First-principles data

- SnTiPbBaO<sub>6</sub> (F-43m), -1.2% uniaxial strain along [001]: PET-OMAD-S (machine-learned potential) energy relative to the unstrained cell 1.400 meV/atom, uniaxial stress, positive in tension -2.910 GPa
- ordered PbZr<sub>0.5</sub>Ti<sub>0.5</sub>O<sub>3</sub> (Pmm2), +2% biaxial strain in the (010) plane, other dimensions held: PBE energy relative to the unstrained cell 5.511 meV/atom, mean in-plane stress, positive in tension 3.174 GPa